DFT results

ZrMoP [P-62m, #189] / CHGNet 0.3.0 (machine-learned potential) / atomic volume: 16.2 Å3/atom
Sc2AlInN4 [Fmmm] / PET-OMat-S (machine-learned potential) / polycrystalline transverse sound velocity: 4.783 km/s / Debye temperature (elastic): 705.7 K
SnSi5C6 [P3m1, #156], P = 6 GPa / GGA-PBEsol / atomic volume: 10.9 Å3/atom
GeNBr, ultrathin sheet, at the lattice parameters of SnNBr / HSE06@PBE / valence band maximum below the vacuum level: 7.58 eV